gaseous Mo(CO)5(py) (name: pentacarbonyl(pyridine)molybdenum) was studied in binary-encounter-Bethe (BEB) theory on G0W0 levels//ωB97X-D3(BJ) (remark: not checked against measurements), where its total electron-impact ionization cross section at 50 eV equals 32.2 Å², its total electron-impact ionization cross section at 70 eV equals 34.8 Å², its total electron-impact ionization cross section at 100 eV equals 34.6 Å², its total electron-impact ionization cross section at 200 eV equals 28.4 Å², its total electron-impact ionization cross section at 500 eV equals 17.2 Å² and its total electron-impact ionization cross section at 1000 eV equals 10.5 Å².
gaseous CoCp(CO)(PH3) (name: carbonyl(cyclopentadienyl)(phosphine)cobalt) was studied in binary-encounter-Bethe (BEB) theory on G0W0 levels//ωB97X-D3(BJ) (remark: not checked against measurements), where its total electron-impact ionization cross section at 50 eV equals 22.6 Å², its total electron-impact ionization cross section at 70 eV equals 24.2 Å², its total electron-impact ionization cross section at 100 eV equals 24.1 Å², its total electron-impact ionization cross section at 200 eV equals 20.0 Å², its total electron-impact ionization cross section at 500 eV equals 12.3 Å² and its total electron-impact ionization cross section at 1000 eV equals 7.62 Å².